DFT results

With r²SCAN, we obtain for Co impurity in niobium subnitride (Nb2N) [P-31m, no. 162] (chemical potentials bounded by the elemental phases or spontaneous vacancy formation, competing compounds not considered) (remark: this method missed its lab check; this route is in doubt) an equilibrium activation energy for diffusion by the Nb vacancy mechanism, relative to its most stable site (Nb-rich limit) of 5.38 eV and an equilibrium activation energy Q for diffusion via Nb vacancies in the N-rich limit, measured from its lowest-energy site of 3.81 eV.

Calculations on dissolved Cu in NbN [P-6m2] (rich limits set by the pure elements or spontaneous vacancies, ignoring other compounds) with RPBE on r2SCAN geometries (remark: the same calculation in r2SCAN missed its lab check) yield an equilibrium activation energy for diffusion by the Nb vacancy mechanism, relative to its most stable site (Nb-rich limit) of 4.83 eV, an equilibrium activation energy Q for diffusion via N vacancies in the Nb-rich limit, measured from its lowest-energy site of 5.44 eV, an equilibrium activation energy Q for diffusion via Nb vacancies in the N-rich limit, measured from its lowest-energy site of 2.92 eV and an equilibrium activation energy for diffusion by the N vacancy mechanism, relative to its most stable site (N-rich limit) of 11.17 eV.